First-principles data

1. amorphous InGaZnO4, Zn atom (bonded to 4 O; 2.52 Å from the defect) at interstitial H (charge +1; as a hydroxyl; nearest metals In at 2.5 Å, Zn at 2.5 Å, Zn at 2.5 Å, Ga at 2.8 Å and Zn at 3.1 Å): r2SCAN (remark: such values missed their lab check; a learned potential made the glass) ⁶⁷Zn quadrupolar coupling constant C_Q 13.7 MHz, ηQ 0.58
2. hydroxylated α-cristobalite SiO2(101) (single silanols, 4.9 OH/nm²), band of the O-H stretch of hydrogen-bonded OH bonded to Si (one mode per cell) at the reacting site after the step O-MoOCl3* + H2O → O-MoOCl2(OH)* + HCl (earlier: MoOCl4 binds at O-H and loses Cl as HCl), 1.6 nm² supercell: r2SCAN+rVV10 (remark: the product may have lower forms) mean bond distance of the stretching bonds 0.975 angstrom, Cartesian IFC between the bonded atoms in the bond direction 42.3 eV/Å², hydrogen-bonded H···Cl separation 2.12 angstrom
3. an extra W atom in amorphous HfAl2O5, charge +4, mean over cells' lowest sites: r2SCAN (remark: this method missed its lab check; a learned potential made the glass) dNN of W 1.81 angstrom
4. titanium monosilicide [No. 62], Mn substitutional on Ti (Mn_Ti), rich limits from the elemental reference phases or the onset of spontaneous vacancy formation, neglecting secondary compound phases: PBEsol on r2SCAN geometries (remark: not checked against measurements) dissolution energy of Mn from bulk Mn (Ti-rich) 1.87 eV, dissolution energy of Mn from bulk Mn (Si-rich) 0.16 eV
5. the reaction N2H4* → NH2NH* + H* on Rh(100): RPBE//rev-vdW-DF2 (remark: not checked against measurements) ΔrE for separately adsorbed species -0.23 eV
6. short-circuited TiN(111)/Pca2_1-ZrO2(001)/TiN(111) heterostructure with each electrode terminated by its Ti plane, 8 cation planes thick, rock-salt TiN strained to fit the film, abrupt single-domain model, polarization counted from cubic fluorite, with 1/2 N added for each outermost cation at its top interface, polarized toward the top interface, planes counted from the interface that the polarization points away from: r2SCAN+rVV10 (remark: not checked against measurements) mean QTAIM charge of the cations in cation plane 1 2.21 e, mean QTAIM charge of the cations in cation plane 2 2.67 e, mean QTAIM charge of the cations in cation plane 3 2.68 e, mean QTAIM charge of the cations in cation plane 4 2.68 e, mean QTAIM charge of the cations in cation plane 5 2.68 e, mean QTAIM charge of the cations in cation plane 6 2.65 e
7. a-InGaO (In:Ga = 1:5), O atom (bonded to 2 In and 2 Ga; 3.36 Å from the defect) at an O vacancy holding one H (charge +1; as H on metal; the missing O was bonded to 1 In and 2 Ga; nearest metals Ga at 1.7 Å, In at 2.1 Å, Ga at 2.3 Å, Ga at 3.2 Å and Ga at 3.4 Å): LAK on r2SCAN geometries (remark: such values missed their lab check; a learned potential made the glass) C_Q(¹⁷O) 2.68 MHz
8. the reactant complex of the gas-phase ligand exchange Ti(CH3CH(CH3)O)4 + SiH2Cl2 → Ti(CH3CH(CH3)O)3Cl + SiH2ClOCH(CH3)2, singlet: PW6B95-D3(BJ)//ωB97X-D3(BJ) (remark: not checked against measurements) enthalpy relative to the separated reactants at 298 K -32.0 kJ mol⁻¹
9. Ni(100) with adsorbed O3 and no other surface species or termination layer, not dissociated, surface concentration 1.04E14 cm-2: r2SCAN+rVV10 (remark: this method missed its lab check; at best metastable, as a reacted form is lower in r2SCAN+rVV10) energy of adsorption, negative when adsorption is favorable -4.68 eV
10. yttrium interstitial in amorphous Ni55W45, starting positions at the largest voids, after relaxation, mean over sites: RPBE on r2SCAN geometries (remark: not checked against measurements; a learned potential made the glass; other atoms move most in some hops) solution energy at the easiest hop's saddle against bulk Y 2.86 eV
11. Cu3Al [No. 59], O at a vacancy of Cu near Cu on Al's site, in the setting with a < b: PBEsol + defect scattering theory (remark: not checked against measurements) Δρ0,avg/c in the dilute limit 15.3 μΩ cm per at.%
12. diamond cubic elemental silicon [No. 227], As-Pt pair (As_Si–Pt_Si), total magnetization (μB): 0 for q = +1, 1 for q = 0: r2SCAN + one-dimensional multiphonon theory with HSE06 coupling (remark: from an extrapolated curve; other routes probably dominate; such values missed their lab check badly, and real capture can be far faster) direct MPE electron capture cross section at 300 K (initial charge +1) 3e-20 cm², hole capture cross-section σp at 300 K via direct multiphonon emission, defect charge q = 0 before capture 2.1e-17 cm²
13. monoclinic HfO2 [P21/c], Ca on Hf's site next to W on Hf's site, in its lowest form at each charge: r2SCAN (remark: not checked against measurements) ΔV_rel (q = -1, EF = EV) 3.4 Å^3, relaxation volume of the defect with charge -1, electron chemical potential at the CBM 2.6 Å^3
14. 4H-SiC [P63mc], Be on Si's site next to Be on Si's site, 4H polytype, charge -1, spin 1/2, on the hexagonal site of Si and the hexagonal site of Si, about C1 symmetry, nucleus: Si with 4 C at 1.87 to 1.89 Å, 1.87 Å from the atom with the most spin: HSE06 atomic spin population (Voronoi partitioning) 0.004 electrons, s-projected spin magnetization within the atom's PAW sphere -0.003 electrons, integrated p spin density inside the atomic PAW sphere -0.006 electrons, integrated d spin density inside the atomic PAW sphere 0.008 electrons
15. a-Al2O3 with 7.2 F atoms/nm², etch step *AlF2 + *O + HF(g) + H2O(g) → *AlF2-F + *O-H + H2O(g), where F is shared with Al (HF splitting its H-F bond over AlF2 and O, with H2O as the proton's relay), initial bond lengths of the site's one Al: Al–F 1.65 and 1.72 Å, Al–O 1.79 and 1.82 Å, 1.11 nm² surface cell: r2SCAN+rVV10 (remark: one patch of a glass that a learned potential made; one site of one small amorphous model; other bonds change too; the molecule first splits at other atoms; the saddle covers only a later part of the step; the surface is metastable, as it has a lower form) barrier ZPE correction (referenced to the adsorbed initial state) 0.04 eV, change in zero-point energy from the separated reactants to the transition state 0.23 eV
16. titanium trialuminide [No. 139], K diffusion by exchange with a vacancy, Al-site substitutional–vacancy pair, vacancy also on the Al site: PBEsol on r2SCAN geometries (remark: not checked against measurements) vacancy–solute binding energy, positive for attraction 0.90 eV
17. magnesium monoxide [No. 225], Ga substitutional on Mg (Ga_Mg), total magnetization (μB): 0 for q = +1, 1 for q = 0: HSE06 (remark: one charge is never the lowest (negative U); from an extrapolated curve; such values missed their lab check) Franck–Condon shift dFC in charge state 0, from the geometry of charge state +1 1.46 eV, electron–phonon coupling strength (Huang–Rhys factor) in charge state 0, from the geometry of charge state +1 21
18. antipolar Pbca phase of Hf0.25Zr0.75O2 with Sr substituted on 3.12% of the cation sites and 1.56% of the O sites vacant for charge compensation, fully relaxed, single Zr24Hf7SrO63 SQS: HSE06 on r2SCAN+rVV10 geometries (remark: not checked against measurements) highest occupied level relative to that of the polar Pca2_1 phase, aligned at the anions -0.11 eV, conduction-band offset relative to the polar Pca21 phase (anion-aligned) 0.22 eV
19. amorphous indium gallium zinc oxide with an atomic ratio of In:Ga:Zn = 10:1:1, O atom (neighbours In at 2.14 Å (which has 5 O), In at 2.15 Å (5 O), In at 2.17 Å (7 O), In at 2.18 Å (6 O)), defect-free melt-quenched model 6, after rearrangement to a lower-energy configuration, 1 eV broadening, energies calibrated against the measured peak of ZnO: r2SCAN with half a core hole (remark: not checked against measurements; a learned potential made the glass) O K-edge XANES peak height (absolute cross section, peak 1 of 2) 1.38 Mb, O K-edge absorption cross section at the 2nd of 2 peaks 0.86 Mb
20. InGaZnO4 in the R3m structure with 25% Sb occupancy of the Zn positions (dopant density 3.1×10²¹ cm⁻³), Ga/Zn layered crystal (distinct Ga and Zn layers), neutral dopant superlattice, pristine r2SCAN lattice constants, dopant site symmetry 1, without spin-orbit coupling: HSE06 on r2SCAN geometries (remark: this method missed its lab check; the host is distorted throughout the cell; another form is close in energy, and other methods may prefer it) ΔEBM (pristine host, rigid-band model, equal electron density) 2.012 eV, electron effective mass from the plasma frequency (undoped host, rigid bands, same n) 0.637 m₀, rigid-band unscreened plasma energy of the pristine host at equal electron density 2.58 eV
21. Cu-doped ZnSe (F-43m, 6.25% of Zn sites substituted, 1.4×10²¹ cm⁻³), periodic neutral impurities, r2SCAN lattice of the undoped host, spin-orbit coupling neglected: HSE06 on r2SCAN geometries (remark: not checked against measurements; one dopant per cell can't show mixed charge states) number of delocalised holes introduced per dopant 1
22. W(110) surface with a 1/2 ML (2×1) oxygen overlayer in threefold sites, surface O atom (bonded to 3 W, and to Si of the adsorbate; 0.2 Å above the adsorbate-free surface's top heavy atom) beside reacted SiMe3Cl (split into C3H9Si (on O) and Cl (on W)), adsorption density 0.88 nm⁻²: r2SCAN ΔSCF on r2SCAN+rVV10 geometries (remark: its lab check passed, but had no case like this; other products may be lower) O 1s binding energy (referenced to the Fermi level, calibrated to one measured line) 531.67 eV
23. Hdmap adsorbed on Al-terminated Ni2Al3(10-11), Hdmap: 1-dimethylamino-2-propanol: optB88-vdW//rev-vdW-DF2 (remark: the same calculation in rev-vdW-DF2 missed its lab check) Ead (negative = bound) -1.41 eV, formation energy relative to CH4(g), H2O(g), NH3(g) and H2(g) 3.07 eV
24. clean Mo(211) surface after uptake of 16.5 N atoms/nm², removal of one surface atom as Mo(g), surface unit cell of 0.97 nm²: RPBE//r2SCAN+rVV10 (remark: not checked against measurements; a rebuilt layer, which a real surface needn't reach; an upper bound; its electronic state is in doubt; r2SCAN+rVV10's magnetism here may be an artefact) ΔE_removal at the most favorable site found, with any ligands drawn from the surface 6.17 eV